[RPBE//rev-vdW-DF2] reaction of adsorbed NH3 with adsorbed Cl to give adsorbed NH2 and adsorbed HCl on Ir(111) pre-covered with 7.8 Cl atoms per nm², surface cell area 1.03 nm² (remark: the barrier may be too high, as the path starts above the reactants' lowest state; the layer rearranges into a higher form than its reference, and a lower one may exist; the search may have missed a lower arrangement of the layer; it binds differently on the clean surface): transition-state destabilisation relative to the clean surface, both energies referenced to the gas (positive = less stable) = 0.32 eV
[GGA-PBEsol] OH-terminated amorphous SiO2 (4.1 OH nm⁻²), band of the bend of OH bonded to Si (mixed with the motion of the slab's own bonds; the lower in wavenumber of 2 such; one mode per cell) at the reacting site before the step O-H* + SiPh(OMe)3 → O-SiPh(OMe)2* + MeOH, cell area 1.5 nm² (remark: not checked against measurements; one small patch, and a learned potential made the glass; less sure, as it couples to atoms that were held): out-of-plane IR intensity per cell = 21 km/mol
[LAK with a full core hole on r2SCAN geometries] amorphous Ga-Zn oxide (Ga:Zn = 1:1), O atom (of a hydroxyl; neighbours Ga at 1.98 Å (which has 5 O), Zn at 2.08 Å (5 O), Zn at 2.25 Å (5 O); H at 0.983 Å; 0.98 Å from the defect) at interstitial H (charge +1; as a hydroxyl; nearest metals Zn at 2.5 Å, Ga at 2.5 Å, Zn at 2.5 Å, Zn at 2.6 Å and Ga at 2.8 Å) (remark: such values missed their lab check; a learned potential made the glass; includes a lasting rearrangement of the glass): change in oxygen K-edge X-ray absorption onset energy from that of the same atom without the defect = 1.58 eV, O K-edge NEXAFS centroid shift referenced to the same atom without the defect = 0.75 eV
[rev-vdW-DF2//r2SCAN+rVV10] clean AlN(0001)-(2×2) with Al adatoms, reaction N2H4(g) → NH2* + NH2* (dissociative adsorption; NH2 goes to the Al adatom and NH2 to the Al rest atom) at an adatom and the nearest rest atom (bare Al and bare Al), 1.00 nm² surface cell (remark: not checked against measurements): energy of reaction, from isolated reactants to product = -4.70 eV
[HSE06 ΔSCF on r2SCAN+rVV10 geometries] bare monoclinic ZrO2(-111), Br atom (bonded to 2 Zr of the surface) of reacted Br2 (split into Br (on Zr) and Br (on O and Zr)), coverage 0.75 per nm² (remark: not checked against measurements; other products may be lower): Br 3d5/2 core-level shift (CLS) from Br bonded to Br in the free Br2 molecule = -3.98 eV
[B3LYP-D4/C-PCM] second transition state in the aqueous cleavage of the Si-Si bond of SiH-Si at a corner of a ten-atom cage cut from silicon and capped with H, as on a (111) face (a cluster model of silicon) by F⁻ with NH4⁺, 3 further explicit waters, etchant at 1 mol/L, its parts already together, direct path with no adduct; at this point: Si-O forms and H transfer: Si–Si(leaving group) distance = 4.327 Å, modulus of the imaginary frequency ωi = 851 1/cm, internuclear distance of the nascent Si–O bond = 2.036 Å, angle between the incoming and leaving groups at the reaction center = 41 deg
[r2SCAN with HSE06 band edges] YAl3N4 (Cm), Pd on Y's site, an ordered alloy, with the pure elements as reservoirs (remark: not checked against measurements): midgap formation energy = 5.50 eV, most stable charge state with the Fermi level at midgap = 0.00 e
[r2SCAN+rVV10 on rescaled rev-vdW-DF2 geometries] subsurface S interstitial at the Si-terminated PtSi(011) surface, b < a < c setting, S coverage 1.3 nm⁻², lowest-energy site ≤ 2.37 Å deep (remark: the same calculation in rev-vdW-DF2 missed its lab check on pure metals; a host atom moved far off its site; metastable, as a structure with a displaced host atom lies lower): sulfur absorption energy from H2S gas with release of H2 gas (positive = endothermic) = 3.31 eV, ΔE relative to on-surface S = 4.34 eV
[HSE06 on r2SCAN geometries] a-InGaZnO4 (cooling rate 270 K/ps), O atom (of a hydroxyl; neighbours Zn at 1.97 Å (which has 4 O), Zn at 2.06 Å (4 O), Ga at 2.10 Å (5 O); H at 0.984 Å; 0.98 Å from the defect) at interstitial H (charge +1; as a hydroxyl; nearest metals Zn at 2.3 Å, Zn at 2.5 Å, Ga at 2.7 Å, Ga at 3.0 Å and In at 3.0 Å) (remark: such values missed their lab check; a learned potential made the glass; the sign means little, as η is near 1): ¹⁷O NMR quadrupolar coupling parameter C_Q = -4.38 MHz, EFG asymmetry parameter η = 0.92
[GGA-PBEsol] a single Mg adatom at an A step (with a square microfacet) of Cu(111) (remark: the same calculation in r2SCAN+rVV10 missed its lab check on barriers): Ed on the upper terrace (hop mechanism) = 0.026 eV, diffusion barrier for hopping along the lower step edge = 0.156 eV, hopping barrier for interlayer transport down the step, measured from the upper-edge site = 0.472 eV, ES barrier for descent by hopping, E_saddle(step) − E_saddle(terrace) = 0.475 eV, descent saddle-point energy for the exchange mechanism, relative to the upper-edge adsorption site = 0.570 eV, ΔEES for the exchange mechanism, ETS(descent) − ETS(terrace) = 0.572 eV
[r²SCAN] RhSi (Pnma, orthorhombic), C(i) defect, a further low-energy position, C adjacent to 3 Si and 2 Rh, 1.43 Å off the closest undisplaced Rh site: C Bader charge = -2.01 e, carbon atomic volume V from Bader partitioning = 11.6 Å^3
[HSE] diamond cubic Si, C(Si)–N(i) complex, total magnetic moment 1 μB for q = 0 and 0 μB for q = -1 (remark: such barriers missed their lab check, and real ones can be far lower): classical electron capture barrier at charge 0 from the configuration coordinate diagram = 0.00 eV, Marcus activation energy for electron capture by the defect in charge state 0 = 0.00 eV, Marcus barrier height for hole trapping at the defect with charge -1 = 1.01 eV
[HSE06 on r2SCAN geometries] heavily doped InGaZnO4 (R3m) in which 1.4×10²¹ cerium atoms per cm³ replace 11.1% of the zinc atoms, crystalline, separate Ga and Zn layers, periodic dopants (q = 0), undoped r2SCAN cell, w/o SOC (remark: this method missed its lab check): theoretical Eg(doped) − Eg(undoped), taken between host-like band edges = 0.066 eV
[RPBE on rescaled r2SCAN geometries] Pd (Fm-3m, cubic), Br at a vacancy trap site, bromine uptake from gaseous Br2 at a site bordered by 12 Pd, counting the cost of creating the vacancy (remark: not checked against measurements; run without spin, though r2SCAN would give the crystal moments): energy of solution ΔE_sol (ZPE not included) = 1.44 eV, energy of solution corrected for zero-point vibrations using r2SCAN frequencies = 1.44 eV
[r²SCAN] Nb at the coincidence interface of Ru(0001) with Ta-terminated WC-type TaN(0001), substituting on the most open Ru site, one solute atom per 1.01 nm², matched at 16:13 surface cells, rotated by 13.9°, TaN strained by 2.2% and 2.2% (remark: not checked against measurements; an idealized interface, with no sites tried inside the TaN): segregation energy from substitutional solution in bulk ruthenium (negative when the solute is bound) = 0.15 eV
[HSE06 ΔSCF on r2SCAN+rVV10 geometries] (100)-oriented Si0.5Ge0.5 with a bare surface (tilted dimers, p(2×2) superstructure), surface Ge atom (bonded to 3 Si, and to Ta of the adsorbate; 0.4 Å below the adsorbate-free surface's top heavy atom) beside intact adsorbed TaCl5, at a coverage of 0.82/nm² (remark: its lab check passed, but had no case like this; one random arrangement of the alloy; partly dissociated, with a bond stretched by over 18%; a 3p hole stands in for the 3d one): binding energy Eb of the germanium 3d5/2 level with respect to the vacuum level of the surface without adsorbates (calibrated to one measured line) = 33.77 eV, ΔEB(Ge 3d5/2) relative to the substrate line = -0.17 eV
[PBEsol ΔSCF on HSE06 geometries] SiO2 on polar-face GaN, Si atom (bonded to 3 O at 1.58 to 1.60 Å and 1 F at 1.68 Å; bonded to the added F; 2.0 Å into the amorphous SiO2 from the interface at the Ga face (0001) of GaN) at an O vacancy with added F (charge +1; 1.0 Å into the amorphous SiO2 from the interface at the Ga face (0001) of GaN) in a stack (remark: atoms' shifts narrowly missed their lab check; one small model of the interface; the frozen core made Si's shifts 12% too large in test molecules): EB(Si 2p, with defect) − EB(Si 2p, same atom without defect) = 1.29 eV, initial-state term of ΔEB(Si 2p) relative to the same atom in the defect-free model = 1.12 eV, final-state (screening) contribution to the Si 2p binding energy shift relative to the same atom in the defect-free structure = 0.17 eV
[r²SCAN] amorphous In-Ga-Zn-O (In:Ga:Zn = 3:1:2), O atom (bonded to 3 In and 1 Zn; 2.86 Å from the defect) at an O vacancy with one H 2.8 Å away (charge -1; as H on metal; the missing O was bonded to 1 In, 1 Ga and 2 Zn; the metals nearest to the vacant site are Ga at 1.5 Å, In at 1.8 Å, Zn at 2.7 Å, Zn at 2.9 Å and Zn at 3.0 Å) (remark: such values missed their lab check; a learned potential made the glass; it may ionize in a larger cell; metals trap two of the electrons, and in HSE06 such forms are almost never as stable as charge +1): ¹⁷O NMR quadrupolar coupling parameter C_Q = 2.36 MHz, EFG asymmetry parameter η = 0.60
[r2SCAN on HSE06 geometries] ZB GaAs, Mn(Ga) defect, charge -1, spin 5/2, about Td symmetry, nucleus: Mn with 4 As at 2.51 Å, part of the defect and with the most spin: N↑ − N↓ in the atom's Voronoi cell = 4.577 electrons
[r²SCAN] interstitial O in amorphous Ga-Zn oxide (Ga:Zn = 2:1), at a site where it rests at charge 0 as a peroxide ion, with O bonded to Ga at 1.95 Å, Zn at 2.03 Å, Ga at 2.03 Å, and O bonded to Ga at 1.99 Å, Zn at 2.22 Å, Fermi level at the conduction band minimum, against ½O2 (remark: a learned potential made the glass; not checked against measurements, and a related check on crystals missed; one site in one model): defect formation energy E^f[X^q] for q = 0 = 1.24 eV
[HSE] beta-Si3N4, Hf(Si)–Si(N) complex, charge -2, spin 1/2, on the N site with 3 Si at a mean 1.74 Å, about C1 symmetry, nucleus: Si with 1 N at 2.21 Å and 2 Si at 2.39 to 2.46 Å, part of the defect and with the most spin (remark: the isotropic part lacks core polarization): ²⁹Si isotropic hyperfine coupling constant = 2.51 MHz, ²⁹Si dipolar hyperfine coupling T (A∥ = a_iso + 2T) = -51.5 MHz
[r2SCAN ΔSCF on r2SCAN+rVV10 geometries] amorphous Al2O3 with 7.2 OH per nm², C atom (in a molecule with no bond to the surface; bonded to 3 H and C; one of 3 alike) of intact adsorbed (2,4-dimethylpentadienyl)(ethylcyclopentadienyl)ruthenium, coverage 0.90 per nm² (remark: not checked against measurements; one small patch, and a learned potential made the glass; the surface is metastable, as it has a lower form): core-level C 1s binding-energy shift (relative to C bonded to 3 H and C in gaseous Ru(EtCp)(dmpd), C-C 1.50 Å) = -0.48 eV, initial-state part of the C 1s shift (relative to C bonded to 3 H and C in gaseous Ru(EtCp)(dmpd), C-C 1.50 Å) = 0.35 eV, final-state (screening) part of the C 1s shift (relative to C bonded to 3 H and C in gaseous Ru(EtCp)(dmpd), C-C 1.50 Å) = -0.83 eV
[r2SCAN+rVV10] Ge(111):H with one H on every atop site, band of the Ge-H stretch of GeH bonded to three Ge (5 modes per cell) at the reacting site before the step Ge-H* + MoO2Cl2 → Ge-MoO2Cl* + HCl, cell area 1.2 nm²: ω_harm (intensity-weighted mean) = 2049 1/cm, anharmonicity-corrected wavenumber (Morse model) = 1968 1/cm, harmonic wavenumber after deuteration (H → D) = 1459 1/cm
[PBEsol on HSE06 geometries] zinc-blende BN, Be(B)–C(N) complex, charge -1, spin 1/2, about C3v symmetry, nucleus: N with 3 B at 1.53 Å and 1 Be at 1.63 Å, 2.76 Å from the atom with the most spin, mean of 3 alike: isotropic part of the nitrogen-14 hyperfine tensor = 2.82 MHz, dipolar hyperfine coupling T of ¹⁴N (A∥ = A_iso + 2T) = 1.72 MHz, ¹⁴N nuclear quadrupole coupling constant = -1.90 MHz, N↑ − N↓ in the atom's Voronoi cell = 0.026 electrons
[r²SCAN] TaN (P-62m, hexagonal), interstitial iodine diffusion, kick-out ground state (I substituting for N, the N ejected), highest-energy transition state for diffusion along [001], 6 Ta and 8 N neighbours of I, Ta atoms pushed off their sites: nearest I–Ta separation = 2.44 Å, nearest I–N separation = 2.46 Å, d(I–V_Ta) with the vacancy at the nearest ideal Ta site = 1.43 Å
[LDA + Landauer transport] symmetric Σ7 (321)[-111] tilt grain boundary in NiAl (CsCl structure) decorated with Mn on Al sites, solute coverage of 1.09 nm⁻² (remark: the same calculation in r2SCAN missed its lab check on pure metals' clean boundaries; what a magnetic solute adds depends strongly on the functional; may not be converged): specific resistance of the spin-up channel = 1.36 fΩ m², specific resistance of the spin-down channel = 1.62 fΩ m²
[r²SCAN] 4H-SiC (P63mc), Cl on C's site next to vanadium (V, which isn't a vacancy) on Si's site, on the quasi-cubic site of C and the quasi-cubic site of Si, net spin 1 μB at charge +3 and 2 μB at charge +2 (remark: such values missed their lab check): relaxation energy in charge state +3, from the equilibrium geometry of charge state +2 = 0.44 eV, Huang-Rhys parameter for charge state +3, from the relaxed geometry of charge state +2 = 8.9, effective phonon energy ħΩ in charge state +3, along the +3/+2 configuration coordinate = 43 meV, relaxation energy in charge state +2, from the equilibrium geometry of charge state +3 = 0.44 eV, Huang-Rhys parameter for charge state +2, from the relaxed geometry of charge state +3 = 8.9, effective phonon energy ħΩ in charge state +2, along the +3/+2 configuration coordinate = 43 meV
[optB88-vdW//rev-vdW-DF2] reaction Ru(cod)(CO)3* → Ru(cyclo[CCH2CH2CHCHCH2CH2CH])(CO)3* + H* on Ru(0001) precovered with 7.5 O per nm², 1.59 nm² cell, cod: 1,5-cyclooctadiene (remark: the same calculation in rev-vdW-DF2 missed its lab check on clean surfaces' barriers): transition-state energy relative to the gas-phase reactant = -1.99 eV, transition-state destabilisation relative to the clean surface, both energies referenced to the gas (positive = less stable) = 1.44 eV
[r²SCAN] an extra Sb atom in amorphous La2O3, charge +2, mean over cells' lowest sites (remark: a learned potential made the glass): q_Bader(Sb) = 1.22 e, total magnetization = 1 Bohr magnetons
[DD-RSH-CAM] ordered In0.5Al0.5P (P-4m2, tetragonal), Pt(Al) defect (remark: spin-orbit coupling matters here, and is left out; less sure for a partly filled d or f shell): trap level Et − Ev (1+/0) = 0.47 eV, trap depth Ec − Et (1+/0) = 1.90 eV, trap level Et − Ev (0/1-) = 0.96 eV, trap depth Ec − Et (0/1-) = 1.42 eV, trap level Et − Ev (1-/2-) = 1.87 eV, trap depth Ec − Et (1-/2-) = 0.51 eV
[r²SCAN] ordered Hf0.5Zr0.5O2 (Pc, monoclinic), Rh(Hf) defect, total magnetic moment 1 μB for q = 0 and 0 μB for q = -1 (remark: such values missed their lab check): relaxation energy in charge state 0, from the equilibrium geometry of charge state -1 = 0.80 eV, Huang-Rhys parameter for charge state 0, from the relaxed geometry of charge state -1 = 16, effective phonon energy ħΩ in charge state 0, along the 0/-1 configuration coordinate = 40 meV, relaxation energy in charge state -1, from the equilibrium geometry of charge state 0 = 0.84 eV, Huang-Rhys parameter for charge state -1, from the relaxed geometry of charge state 0 = 18, effective phonon energy ħΩ in charge state -1, along the 0/-1 configuration coordinate = 38 meV
[transition-state theory with Eckart tunneling on ωB97M-V//ωB97X-D3(BJ)] gas-phase conversion of WO(NH2)3Cl to WO(NH2)4 via protonolysis by NH3 with release of HCl (remark: this method missed its lab check on rates): log10 k at 100 °C (high-pressure limit, k in cm³ molecule⁻¹ s⁻¹) = -23.5, log10 k at 200 °C (high-pressure limit, k in cm³ molecule⁻¹ s⁻¹) = -21.1, log10 k at 300 °C (high-pressure limit, k in cm³ molecule⁻¹ s⁻¹) = -19.6, log10 k at 400 °C (high-pressure limit, k in cm³ molecule⁻¹ s⁻¹) = -18.6